- Cs2NaLaCl6 (space group P4/mmm), P4/mmm order with 33% unlike pairs: PBEsol+D3(BJ) (remark: doubtful: it includes the strain energy of another functional's geometry) relative energy E_rel (reference: Fm-3m ordering) 60.68 meV/atom
- Li2CaSi (space group P4/mmm, No. 123), P4/mmm-ordered, unlike-pair fraction 67%: MACE-MPA-0 (machine-learned potential) relative energy E_rel (reference: Fm-3m ordering) 229.8 meV/atom